## diamond-cubic Ge, N–vacancy pair (VGe–NGe), at the measured lattice, charge 0, spin 1/2, about Cs symmetry, nucleus: Ge with 4 Ge at 2.44 to 2.48 Å, 5.86 Å from the atom with the most spin, mean of 2 alike
DD-PBE0 on HSE06 geometries results
remark: probably depends on the cell's size; sensitive to the k-mesh; rough, as it's sensitive to the k-mesh; the isotropic part lacks core polarization
⁷³Ge Fermi contact hyperfine interaction: -8.81 MHz
⁷³Ge dipolar hyperfine constant T (A∥ = a_iso + 2T): -2.16 MHz

## rutile GeO2 (P42/mnm), Hg-on-Ge substitution (HgGe), charge +1, spin 1/2, about D2h symmetry, nucleus: Ge with 6 O at 1.83 to 1.91 Å, 3.5 Å from the atom with the most spin, mean of 4 alike
DD-PBE0 on HSE06 geometries results
remark: the isotropic part lacks core polarization
⁷³Ge Fermi contact hyperfine interaction: 4.74 MHz
⁷³Ge dipolar hyperfine constant T (A∥ = a_iso + 2T): -0.35 MHz

## alpha-Al2O3 (R-3c), Al vacancy adjacent to a Ge-on-Al substitution (VAl–GeAl), charge -1, spin 1/2, about C1 symmetry, nucleus: Ge with 6 O at 1.84 to 1.95 Å, part of the defect, 7.94 Å from the atom with the most spin
PBEsol on HSE06 geometries results
remark: the isotropic part lacks core polarization
⁷³Ge Fermi contact hyperfine interaction: 0.21 MHz
⁷³Ge dipolar hyperfine constant T (A∥ = a_iso + 2T): -0.01 MHz

## zinc-blende SiGe, Se-on-Si substitution (SeSi), an ordered alloy, charge +1, spin 1/2, about Td symmetry, nucleus: Ge with 4 Si at 2.40 Å, 3.78 Å from the atom with the most spin, mean of 12 alike
DD-PBE0 on HSE06 geometries results
remark: the isotropic part lacks core polarization
⁷³Ge Fermi contact hyperfine interaction: -6.94 MHz
⁷³Ge dipolar hyperfine constant T (A∥ = a_iso + 2T): -0.28 MHz